Simulation summary

According to PBEsol on HSE06 geometries, a Rhᵢ center in corundum (Al₂O₃) (charge +1, spin 1, about S6 symmetry, nucleus: Rh with 6 O at 2.15 Å and 2 Al at 2.24 Å, part of the defect and with the most spin) (remark: transition-metal guests' couplings missed their lab check; the orbital term is left out, and may be large) has an isotropic ¹⁰³Rh hyperfine coupling a of 42.6 MHz and an anisotropic ¹⁰³Rh hyperfine constant b (A∥ = a + 2b) of 2.80 MHz. According to r2SCAN+rVV10//rev-vdW-DF2, COOH* on CH₂CHCHCH₂-precovered Ru(0001), 2.0 CH₂CHCHCH₂ nm⁻² (supercell area of 1.02 nm²) (remark: the same calculation in rev-vdW-DF2 missed its lab check on clean surfaces) has an E_form (ref. H₂O(g), CH₄(g), H₂(g)) of 0.95 eV and an adsorption energy difference from the bare surface (positive if weaker) of -0.16 eV. At the HSE06 level, the oxygen vacancy with added fluorine near the interface between HfO₂ and (001) silicon (6.5 Å into the amorphous HfO₂ from interface 1, the upper (001) face of silicon against HfO₂) (remark: one site in one model; not checked against measurements) shows an E_b(F) at constant q = +1 (vs. free F atom, E_b > 0 means bound) of 6.60 eV and a BE relative to gas-phase atomic F (E_C − E_F = 0 in Si, positive = favorable binding) of 6.60 eV. According to harmonic transition-state theory on rev-vdW-DF2, Al(C₂H₅)₃* → Al(C₂H₅)₂* + C₂H₅* over Al₃Sc(111) terminated by Al and Sc, I precoverage 5.2 nm⁻² (supercell area of 1.16 nm²) (remark: this method missed its lab check on clean surfaces' barriers; the saddle has no imaginary mode on a rigid slab; any barrier to entering the layer is left out; may be too fast, as any rise to the separated fragments isn't counted) has a log₁₀ of the reaction probability per gas-surface collision at 300 °C, without blocking by the layer of -4.2. At the HSE06 ΔSCF on r2SCAN+rVV10 geometries level, an O atom (in CHFeO2; bonded to C and Fe; accepting an H bond from O; one of 2 alike) of the adsorbed product of the step O-Fe(C5H5)* + HCOOH → O-Fe(O2CH)* + CpH (earlier: FeCp2 binds at O-H and loses Cp as CpH) on (101) face of alpha-cristobalite SiO₂ carrying 4.9 hydroxyls per square nanometre as single silanols (coverage = 0.61/nm2) (remark: not checked against measurements; the product may have lower forms; less sure, as electrons probably drifted into a level that the hole pulls down) shows an O 1s binding energy minus that of O bonded to C in gaseous HCOOH of -0.86 eV. According to RPBE, Ti substituting for Al at the coincidence interface of RuAl(110) with Ti-terminated TiN(111) (Γ = 1/1.64 atoms/nm², 13:21 interface supercell, twisted by 11.3°, TiN lattice strained 1.7% and -1.2%) (remark: not checked against measurements; an idealized interface, with no sites tried inside the TiN) has a segregation energy at the most stable site, relative to a substitutional site in bulk RuAl (negative = favorable segregation) of 0.01 eV. At the PBEsol on HSE06 geometries level, Zn_Al-Ge_Al in wurtzite AlN (charge -1, spin 1/2, about C1 symmetry, nucleus: N with 3 Al at 1.87 to 1.89 Å and 1 Ge at 1.99 Å, 1.99 Å from the atom with the most spin) (remark: this charge is never the stable one) shows an a_iso(¹⁴N) of 70.5 MHz, a ¹⁴N anisotropic hyperfine constant b (A∥ = a + 2b) of 5.53 MHz, a C_Q(¹⁴N) of 1.50 MHz and a N↑ − N↓ in the atom's Voronoi cell of 0.132 electrons. According to PBEsol, volume diffusion of phosphorus in iridium (remark: the same calculation in r2SCAN missed its lab check) has a relative stability of substitutional P (energy above the lowest-energy P state there) of 0.00 eV and a relative energy of the substitutional P–vacancy pair on Ir sites, referenced to the most stable P state there of 1.00 eV.